Calculated properties

| Crystal | Space group | Theory | Remark | Result |
|---|---|---|---|---|
| MnVCo6In4 | C2/m, No. 12 | DFT-PBEsol | without LO-TO splitting | highest Γ-point phonon frequency 273 cm^-1 |
| Sc2CoPd | P4/mmm, No. 123 | MACE-MPA-0 (machine-learned potential) | - | single-crystal elastic constant C44 45.82 GPa; Voigt-Reuss-Hill Poisson ratio ν_VRH 0.315; longitudinal sound speed in the polycrystalline material 5.246 km/s; transverse acoustic velocity vT in polycrystalline form 2.725 km/s; Debye temperature derived from elastic moduli 356.3 K |
| Mg2Pd2Al | Immm, No. 71 | DFT-PBEsol | - | Debye temperature derived from elastic moduli 326.4 K |
| ZnSnSbBi | R3m, No. 160 | DFT-PBEsol | metallic, and in good metals electrons carry most of the heat; the lattice part leaves out scattering by electrons, so may be too high | lowest Γ-point phonon frequency excluding acoustic modes (imaginary reported as negative) 27.20 cm^-1; mean κ_lat (T = 300 K) 4.418 W/mK; phonon thermal conductivity perpendicular to the c-axis at 300 K 4.858 W/mK; lattice contribution to the c-axis thermal conductivity at 300 K 3.538 W/mK; average κL at 300 K (isotopically pure) 4.455 W/mK |